First-principles data

hexagonal GaSrAsO (P63mc)
functional: r2SCAN with independent particles and r2SCAN's gap
electronic permittivity by independent particles: 7.25
spread of the onset of absorption between polarisations: 1.39 eV